{"compound": "W (wolfram)", "space_group": "#229", "system": "Cl randomly substituted for W, concentration of 12.0 per 100 host sites", "method": "DFT-PBEsol", "remark": "the lattice partly rebuilt itself on relaxing", "typical distance from Cl to the nearest Cl [Å]": 2.83, "typical distance from Cl to the nearest W [Å]": 2.38, "typical distance from W to the nearest W [Å]": 2.67}